{"formula": "decomposition of surface-bound MoO2Br2 to surface-bound MoOBr2 and O on Mo(110) with 10.7 coadsorbed Si atoms per nm²", "case": "A = 1.12 nm²", "xc": "rev-vdW-DF2", "Mo-O distance in the transition state (breaking bond) [Å]": 2.44, "magnitude of the transition state's imaginary frequency (rigid slab) [cm-1]": 126, "net Bader charge on the adsorbate in the transition state [e]": -2.82, "zero-point correction to the forward barrier [eV]": -0.01}